DFT results

compound & case & theory & remark & conduction band minimum below the vacuum level [eV] \\
\hline
SnSe & sheet & DFT (PBEsol) & - & 3.49 \\
GeSiO$_3$ & two-dimensional (2D) nanosheet, keeping the GeTiO$_3$ lattice & DFT (PBE) & - & 1.97 \\
SnSc$_2$Se$_4$ & two-dimensional (2D) nanosheet & rev-vdW-DF2 & doubtful & 5.11 \\
SnBi$_2$Te$_4$ & two-dimensional (2D) nanosheet & r2SCAN meta-GGA & - & 4.28 \\